Calculated properties

Task: estimate the vdW-DF-C09 result for a neutral C vacancy in LaB4C2 (Amm2) (28-atom cell).
Answer: DOS within ~0.4 eV of E_F 0.151 states/eV per atom

Q: What does DFT (LDA) give for a vanadium-on-Ta substitution in WTaS4 (No. 187) (substituted fraction x = 1/4)?
A: The DOS within ~0.4 eV of E_F is 0.349 states/eV per atom, the net magnetic moment of the simulation cell (spin only) is 0.001 μB and the maximum local spin moment is 0.001 μB.

Q: What does DFT (LDA) give for a sheet of WReMoS3Se3 (remark: doubtful)?
A: The DOS within ~0.4 eV of E_F is 0.364 states/eV per atom.

Q: What does DFT-PBEsol give for Co_{Ni} (site 2 of 3) in Ni8PtMn3 (No. 123) (12.5% Co substitution)?
A: The DOS within ~0.4 eV of E_F is 1.101 states/eV per atom, the spin polarisation near the Fermi level is -7.77 %, the net magnetic moment of the simulation cell (spin only) is 15.64 μB and the maximum local spin moment is 3.295 μB.